Simulation summary

Calculations on the (11-20) surface plane of AuAlTe2 (space group P3m1, no. 156) (thickness t = 6.6 Å) with LDA (remark: doubtful: it includes the strain energy of another functional's geometry) yield a surface energy of 0.19 J/m².
Calculations on a neutral nitrogen vacancy (V_N) (next to 2 Sn and 4 Ti) in Ti5SnN6 (space group C2/m, no. 12) (24-atom cell, μi = μi(pure element)) with PBE yield a ΔEf of 1.04 eV.
With PW91, we obtain for the (001) surface of NiCu2 (space group I4/mmm) (15.8 Å film) (remark: doubtful) an average DOS within approximately ±0.2 eV of the Fermi level of 0.712 states/eV per atom.
With PBE, we obtain for the (11-20) surface plane of Nb2SC MAX phase (thickness t = 8.2 Å) a work function Φ of 4.07 eV.
Calculations on a (100)-cut slab of ThCu2Ge2 (about 8 Å thick, orientation given in the ordered crystal's axes, with nickel in place of the outermost copper) with r²SCAN+SOC yield a work function Φ of 4.10 eV.
Calculations on the (100) surface plane of InCl (space group Cmcm, no. 63) (thickness t = 4.3 Å) with PET-MAD-S 1.6 (machine-learned potential) yield a surface energy of 0.13 J/m².
Calculations on the (11-20) surface plane of InAl2BP4 (space group P3m1, no. 156) (thickness t = 7.5 Å) with PET-MAD-S 1.6+D3(BJ) (machine-learned potential) yield a surface energy of 0.64 J/m².
Calculations on sulfur on the nitrogen site (S_N) (site 2 of 8) in Ge5SiN8 (space group Pm, no. 6) (1/16 substitution) with PET-OMat-S+D3(BJ) (machine-learned potential) yield a substitutional energy of 1.88 eV.
With PBE, we obtain for HfTaCr4N6 (space group P3m1) (remark: not the ground state) an average DOS within approximately ±0.4 eV of the Fermi level of 0.537 states/eV per atom, an electron spin polarization in an energy window around EF of 29.80 % and a maximum spin magnetic moment on a single atom of 1.718 Bohr magnetons.
Calculations on Ta3MoSe8 (space group Cm, no. 8) with r²SCAN yield an average DOS within approximately ±0.4 eV of the Fermi level of 0.533 states/eV per atom.
Calculations on the (110) surface plane of B2 CsH (thickness t = 8.2 Å) with PBE yield a surface energy of 0.15 J/m².
Calculations on BiSb5Ni6 (space group R32) with PBE (remark: doubtful: it includes the strain energy of another functional's geometry) yield a formation energy per atom of -0.21 eV per atom.
Calculations on the (11-20) surface plane of CdSnP2 (space group P3m1, no. 156) (thickness t = 6.2 Å) with PBEsol yield a surface energy of 0.54 J/m².
With PET-MAD-S 1.6+D3(BJ) (machine-learned potential), we obtain for a two-dimensional crystal of WMoS3Se (space group Cm, no. 8) (1L) a cleavage energy of 0.50 J/m².
Experimentally, LiNbO3 (R3c) has an electron affinity of 1.5 eV. Calculations on the (11-20) surface plane of rhombohedral LiNbO3 (space group R3c, no. 161) (thickness t = 10.3 Å) with RPBE yield an electron affinity of 3.66 eV.
With PET-MAD-S 1.6 (machine-learned potential), we obtain for Zr2GeSi3N8 (space group Pm, no. 6) a formation energy per atom of -1.13 eV per atom.
With PBEsol, we obtain for Li8H6O6BrCl (space group Pm, no. 6) a mean atomic volume of 11.4 Å^3/atom.
With PBE, we obtain for a (001)-cut slab of MnP (about 9 Å thick, with boron in place of the outermost phosphorus) a work function Φ of 4.62 eV.
With PBEsol, we obtain for a neutral Ba vacancy (6-fold site) in Ba3Mn2O8 (space group R-3m) (26-atom cell, from the pure elements) (remark: doubtful: two programs disagree under PBEsol) a ΔEf of 6.83 eV.
With LDA, we obtain for a neutral gallium vacancy (V_Ga) in GaAs (calculated in a cell of 32 atoms) (remark: doubtful: the moment doesn't fit the electron count, so bands are partly filled on this k-mesh) a computed HOMO-LUMO gap of 0.000 eV.
With LDA, we obtain for CsCl-type RuAl an average DOS within approximately ±0.4 eV of the Fermi level of 0.726 states/eV per atom.
When undoped MgO (Fm-3m) is measured, the band gap is 7.8 eV (direct). Calculations on a neutral O vacancy in MgO (space group Fm-3m) (32-atom cell) with r²SCAN+rVV10 yield a computed largest eigenvalue gap in the neighborhood of the Fermi level of 3.808 eV and a computed HOMO-LUMO gap of 3.808 eV.
Calculations on the (10-10) surface plane of SnC (space group P6_3mc, no. 186) (slab thickness 12.3 Å, H-passivated) with PBEsol yield a nucleus-to-nucleus film thickness excluding hydrogen atoms of 11.27 angstrom and a minimum pair distance r_min (H atoms omitted) of 2.159 angstrom.
As measured, SiO2 (phase not stated) has a mean surface energy of 0.287 J/m². With r²SCAN, we obtain for the (110) surface plane of β-cristobalite SiO2 (space group I-42d, no. 122) (thickness t = 12.5 Å) (remark: doubtful: it includes the strain energy of another functional's geometry) a surface energy of 2.14 J/m².